{"formula": "TiCr2SiC4", "sg": "P3m1", "xc": "hybrid DFT (HSE06)", "volume [Å³ per atom]": 10.7}
{"formula": "Be2ZnHgS4", "sg": "P-42m", "xc": "PET-OMAD-S (machine-learned potential)", "remark": "without LO-TO splitting", "top optical phonon [cm⁻¹]": 543}
{"formula": "filled beta-cristobalite-type CsTaN2", "sg": "Fd-3m", "xc": "hybrid DFT (HSE06)", "lowest optical phonon at the zone centre (negative if imaginary) [cm⁻¹]": -82.71}
{"formula": "HgRh2NiC", "sg": "P4/mmm", "xc": "MACE-MPA-0 (machine-learned potential)", "bulk modulus [GPa]": 206}
{"formula": "Ca4Pt", "sg": "Pm-3m", "xc": "vdW-DF3-opt2", "remark": "without LO-TO splitting", "top optical phonon [cm⁻¹]": 224}
{"formula": "ilmenite-type MnNiO3", "xc": "CHGNet 0.3.0 (machine-learned potential)", "lowest optical phonon at the zone centre (negative if imaginary) [cm⁻¹]": 140.8}
{"formula": "TiSTe", "sg": "P-3m1", "case": "-1.5% biaxial strain in the (0001) plane", "xc": "r²SCAN+rVV10", "remark": "without LO-TO splitting", "top optical phonon [cm⁻¹]": 375}
{"formula": "CuSc3P2Te2", "sg": "P-4m2", "xc": "DFT (PBEsol)", "lowest optical phonon at the zone centre (negative if imaginary) [cm⁻¹]": 31.95}